First-principles data

1. bixbyite In2O3 (Ia-3), Ca on In's site, charge 0, spin 1/2, on the In site with 6 O at a mean 2.18 Å, about C1 symmetry, nucleus: In with 6 O at 2.13 to 2.20 Å, 2.16 Å from the atom with the most spin: DD-PBE0 on HSE06 geometries (remark: a lower, rearranged state exists) C_Q(¹¹⁵In) -82.9 MHz, spin-up minus spin-down electron count in the atom's Voronoi cell -0.009 electrons
2. InGaZnO4 (P2/m), N on O's site next to N on O's site, Ga and Zn ordered in rows, charge +3, spin 1/2, on the O site with 2 Ga and 2 Zn at a mean 1.99 Å and the O site with 1 Ga and 3 In at a mean 2.15 Å, about Cs symmetry, nucleus: In with 5 O at 2.09 to 2.19 Å, 2.96 Å from the atom with the most spin, mean of 2 alike: PBEsol on HSE06 geometries C_Q(¹¹⁵In) 240 MHz, spin-up minus spin-down electron count in the atom's Voronoi cell 0.009 electrons